Computed values

Crystal & Symmetry & Case & Method & Minimum Be–O distance at maximum stress among atoms that are neighbors in the unstrained crystal [Å] & Length of the longest original Be–O bond at the stress maximum [Å] \\
\hline
beryllium oxide & #186 & wurtzite structure, in shear on (0001) along [1-100], other stresses relaxed & DFT-r2SCAN & 1.59 & 1.79 \\